First-principles data

r2SCAN run on Ba2PtTiO6 in Fm-3m finished: high-frequency dielectric constant = 6.99, frequency of the lowest-lying optical mode = 132 cm-1, highest zone-centre phonon wavenumber with the longitudinal-optical (LO) correction = 745 cm-1, maximum principal refractive index n_max = 2.64, largest principal value of Z*(Ti) = 8.37 e
r2SCAN run on Cs2O4TlV in Imm2 finished: high-frequency dielectric constant = 3.52, wavenumber of the lowest optical phonon at the Γ point = -28 cm-1, highest zone-centre phonon wavenumber with the longitudinal-optical (LO) correction = 881 cm-1
r2SCAN run on AlNb2O14P3 in P1 finished: high-frequency dielectric constant = 2.58, wavenumber of the lowest optical phonon at the Γ point = 50 cm-1, highest zone-centre phonon wavenumber with the longitudinal-optical (LO) correction = 1239 cm-1
r2SCAN run on Cl7Hf2 in C2 finished: high-frequency dielectric constant = 3.71